| crystal | symmetry | method | remark | ΔE_mix vs. C2/m Co5Ga and C2/m Fe5Ga [meV atom⁻¹] |
|---|---|---|---|---|
| Fe4CoGa | Cm | PBEsol | doubtful: the cell and its end members may not have kept one structure | -7.937 |
| Fe3Co2Ga | C2/m | LDA | doubtful: it includes the strain energy of another functional's geometry | 14.66 |